Simulation summary

Rb2Re3S6 (C2/c, #15) / HSE06 / theoretical band-gap energy 2.22 eV